Computed values

Ti3Pd5 in P4/mmm, V substituting for Pd (next to 5 Pd and 5 Ti), 1 in 20 / DFT (PBEsol) / mean density of states in a window of roughly ±0.4 eV centred on E$_{F}$: 0.796 states/eV per atom / near-E$_{F}$ spin polarization: 5.02 % / total spin magnetic moment of the cell: 3.89 μ_B / largest on-site spin moment: 2.013 μ_B
Zr$_{2}$MoGe$_{2}$ in P4/mbm / r²SCAN+SOC / mean density of states in a window of roughly ±0.4 eV centred on E$_{F}$: 0.345 states/eV per atom